Q: What does HSE06 give for Sc on Si's site in diamond cubic Si (Fd-3m) (net spin 1 μB at charge 0 and 0 μB at charge -1) (remark: from an extrapolated curve; such values missed their lab check)?
A: The Franck–Condon energy E_FC in final charge state 0, from the ground-state geometry of initial charge state -1 is 0.25 eV and the electron–phonon coupling strength (Huang–Rhys factor) in charge state 0, from the geometry of charge state -1 is 21.

Q: What does HSE06 give for Sr_Hf-Hᵢ in monoclinic hafnium oxide (M_tot = 0 μ_B at q = +1, M_tot = 1 μ_B at q = 0) (remark: one charge is never the lowest (negative U); from an extrapolated curve; such values missed their lab check)?
A: The Franck–Condon energy E_FC in final charge state +1, from the ground-state geometry of initial charge state 0 is 3.00 eV and the electron–phonon coupling strength (Huang–Rhys factor) in charge state +1, from the geometry of charge state 0 is 69.